Computed values

Formula  Space group  Case  Theory  Remark  Formation energy [eV]
Cd5ZnS2Se4  Cm  neutral cadmium vacancy (site 3 of 5), 36 atoms per supercell, pure elements as reference  DFT-HSE06  doubtful: it includes the strain energy of another functional's geometry  4.73